Computed values

La3GeS2 (space group Immm), (001) surface, 12.5 Å film by PBEsol => density of electronic states g(E) within roughly 0.2 eV on either side of the Fermi level 0.348 states/eV per atom
Ti₂Co₇, film, in (001) orientation,, ≈12-Å-thick layer by r²SCAN (remark: doubtful) => density of electronic states g(E) within roughly 0.2 eV on either side of the Fermi level 0.985 states/eV per atom, spin polarisation in the vicinity of the Fermi level -44.93 %, highest spin moment of any atom 1.841 Bohr magnetons
Ti2InN (space group P63/mmc), (10-10) surface, 13.2 Å film by r²SCAN+SOC => density of electronic states g(E) within roughly 0.2 eV on either side of the Fermi level 0.746 states/eV per atom
rhombohedral Y₂NO (space group R-3m, No. 166), (11-20)-oriented surface, thickness t = 10.2 Å by r²SCAN+D3(BJ) => density of electronic states g(E) within roughly 0.2 eV on either side of the Fermi level 0.306 states/eV per atom
orthorhombic MgZr₃Pt₂PdAl₂ (space group Amm2, No. 38), (010)-oriented surface, thickness t = 12.4 Å by r²SCAN => density of electronic states g(E) within roughly 0.2 eV on either side of the Fermi level 0.680 states/eV per atom
tetragonal Nb₂In₅ (space group P4/mbm, No. 127), (100)-oriented surface, thickness t = 15.0 Å by OFR2 => density of electronic states g(E) within roughly 0.2 eV on either side of the Fermi level 0.672 states/eV per atom
hexagonal Mn₂Ge (space group P-62m, No. 189) by PBEsol => density of electronic states g(E) within roughly 0.2 eV on either side of the Fermi level 0.597 states/eV per atom, spin polarisation in the vicinity of the Fermi level 4.40 %, shear modulus (VRH average) 62.54 GPa, E_Hill 164.3 GPa, elastic modulus C11 232.9 GPa, elastic modulus C12 101.6 GPa
monoclinic Pd₂Au₃Sn₂ (space group C2/m, No. 12), (010)-oriented surface, thickness t = 7.0 Å by HSE06 (remark: doubtful) => density of electronic states g(E) within roughly 0.2 eV on either side of the Fermi level 0.302 states/eV per atom
monoclinic Sc₂PdZn₆ (space group C2/m, No. 12) by PBEsol => density of electronic states g(E) within roughly 0.2 eV on either side of the Fermi level 0.523 states/eV per atom
rhombohedral TiCu₂Al₄ (space group R3m, No. 160), (11-20)-oriented surface, thickness t = 5.6 Å by rev-vdW-DF2 => density of electronic states g(E) within roughly 0.2 eV on either side of the Fermi level 0.523 states/eV per atom
monoclinic HfSnS₂Te₂ (space group P2/m, No. 10), freestanding sheet, 1L by LDA+SOC => density of electronic states g(E) within roughly 0.2 eV on either side of the Fermi level 0.175 states/eV per atom
monoclinic EuGa (space group C2/m, No. 12) by HSE06 => density of electronic states g(E) within roughly 0.2 eV on either side of the Fermi level 0.492 states/eV per atom, spin polarisation in the vicinity of the Fermi level 11.52 %, highest spin moment of any atom 6.967 Bohr magnetons
monoclinic TaWS₃Se (space group Cm, No. 8), freestanding sheet, 1L by vdW-DF-cx => density of electronic states g(E) within roughly 0.2 eV on either side of the Fermi level 0.482 states/eV per atom
hexagonal Ba₂Cu₆P₃ (space group P-62m, No. 189), (10-10)-oriented surface, thickness t = 13.3 Å by HSE06 => density of electronic states g(E) within roughly 0.2 eV on either side of the Fermi level 0.125 states/eV per atom
cubic MgHfIr₂ (space group Fm-3m, No. 225) by MS1 => density of electronic states g(E) within roughly 0.2 eV on either side of the Fermi level 0.082 states/eV per atom
Sr3Ca4Zn (space group P4/mmm) by HSE06 => density of electronic states g(E) within roughly 0.2 eV on either side of the Fermi level 0.970 states/eV per atom
Ta₅Ga₃, film, in (100) orientation,, ≈10-Å-thick layer by LDA => density of electronic states g(E) within roughly 0.2 eV on either side of the Fermi level 0.833 states/eV per atom
rhombohedral Ag₆InAl (space group R-3, No. 148) by PBEsol => density of electronic states g(E) within roughly 0.2 eV on either side of the Fermi level 0.235 states/eV per atom
tetragonal TiTa₂Ru₄Al (space group P4/mmm, No. 123), (110)-oriented surface, thickness t = 10.9 Å by PBEsol => density of electronic states g(E) within roughly 0.2 eV on either side of the Fermi level 0.490 states/eV per atom
PdAuAg (space group C2) by PBEsol => density of electronic states g(E) within roughly 0.2 eV on either side of the Fermi level 0.325 states/eV per atom, shear modulus (VRH average) 47.05 GPa, E_Hill 128.9 GPa, VRH Poisson's ratio 0.370, longitudinal sound velocity vl (polycrystalline) 4.000 km/s, transverse elastic wave velocity in the polycrystal 1.816 km/s
Mn2CoSb (space group F-43m), (110) surface, 8.3 Å film by r²SCAN => density of electronic states g(E) within roughly 0.2 eV on either side of the Fermi level 0.469 states/eV per atom, spin polarisation in the vicinity of the Fermi level -12.25 %, highest spin moment of any atom 3.865 Bohr magnetons
tetragonal RhPt₂Ni₂Al₅ (space group P4/mmm, No. 123), (110)-oriented surface, thickness t = 4.2 Å by SOGGA => density of electronic states g(E) within roughly 0.2 eV on either side of the Fermi level 0.601 states/eV per atom
tetragonal Mg₄ScZn₅ (space group P4/mmm, No. 123), (110)-oriented surface, thickness t = 6.9 Å by PBEsol (remark: doubtful: the cells may differ in a second way, such as a distortion that only some of them made, so their differences needn't come from the stated change) => density of electronic states g(E) within roughly 0.2 eV on either side of the Fermi level 0.595 states/eV per atom
Y6AlTe2 (space group P-62m), (10-10) surface, 21.3 Å film by r²SCAN => density of electronic states g(E) within roughly 0.2 eV on either side of the Fermi level 1.157 states/eV per atom